Calculated properties

a mean-field microkinetic model on r2SCAN+rVV10//rev-vdW-DF2 (worse than guessing on published processes) gives Mo thermal ALD on Mo(110) with Mo(CH2CHCHCH2)3 as the precursor and CH3CH(CH3)OH as the co-reactant (doses: 10 Pa for 2 s then 100 Pa for 10 s, with 5 s purges) (remark: this model missed its lab check; the precursor already loosens a ligand as it lands; the model has no sink for the precursor's carbon, so any that stays limits growth; no growth of Mo, with solid C favoured; that may be false, as this functional puts deposition too far uphill) a net GPC (Mo, 200 °C) of 0.00 atoms/nm², a net GPC (Mo, 300 °C) of 0.00 atoms/nm² and a net GPC (Mo, 400 °C) of 0.00 atoms/nm².